{"formula": "W₂As₃ (tungsten arsenide)", "sg": "#12", "case": "without spin polarization", "xc": "r2SCAN+rVV10", "density [g/cm³]": 10.63, "cohesive energy [eV/atom]": 5.13, "states at Fermi level [per eV per atom]": 0.183}
{"formula": "α-manganese molybdate", "case": "(110) facet", "xc": "r²SCAN", "ionization potential [eV]": 5.37}
{"formula": "cobalt(II) oxide", "sg": "#136", "experiment": "CoO (Fm-3m): Young's modulus 191 GPa (polycrystal, 298 K); CoO (rock salt, Fm-3m): shear modulus 72 GPa (single crystal, 300 K, Hill average from single-crystal constants, resonance)", "xc": "r2SCAN+U", "shear modulus [GPa]": 27, "Young's modulus [GPa]": 77}
{"formula": "MgZrAs₂Se₆", "sg": "#164", "xc": "r2SCAN+rVV10", "density [g/cm³]": 5.17, "energy above competing phases [meV/atom]": 43, "cohesive energy [eV/atom]": 3.81}
{"formula": "HgBe₄Se₅ (mercury beryllium selenide)", "sg": "#115", "xc": "r2SCAN+rVV10", "density [g/cm³]": 5.49, "energy above competing phases [meV/atom]": 47, "cohesive energy [eV/atom]": 3.74, "states at Fermi level [per eV per atom]": 0.01}
{"formula": "VAu₅BeSb₃ (vanadium gold beryllium antimonide)", "sg": "#83", "xc": "r2SCAN+rVV10", "largest atomic moment [μB]": 2.06, "magnetisation [T]": 0.00, "size of the spin polarisation at Fermi level [%]": 0.00, "lead of parallel spins over the best other order [meV per magnetic atom]": -133}
{"formula": "Mn-Co-Ga compound Mn₂Co₄Ga", "sg": "#38", "xc": "r²SCAN", "density [g/cm³]": 8.45, "energy above competing phases [meV/atom]": 13, "cohesive energy [eV/atom]": 4.21, "states at Fermi level [per eV per atom]": 0.56}
{"formula": "titanium dioxide", "sg": "#15", "xc": "r²SCAN", "net magnetic moment [μB per atom]": 0.00}
{"formula": "BaLaFe₄As₄ (barium lanthanum iron arsenide)", "sg": "#123", "xc": "r²SCAN", "net magnetic moment [μB per atom]": 0.00}
{"formula": "MnFeSi₅ (manganese iron silicide)", "sg": "#2", "xc": "r²SCAN", "net magnetic moment [μB per atom]": 0.00}
{"formula": "CrVF₈ (chromium vanadium fluoride)", "sg": "#2", "xc": "r2SCAN+U", "density [g/cm³]": 3.16, "energy above competing phases [meV/atom]": 3}
{"formula": "Cs₃Na₂Al₃TiF₁₈", "sg": "#160", "xc": "r²SCAN", "calculated band gap [eV]": 5.17}